rigid-ion Morse (force field) predicts that trigonal strontium zinc oxide in P3_121, #152 (remark: without LO-TO splitting) has a maximum zone-center phonon frequency (no LO-TO splitting) of 718 cm-1.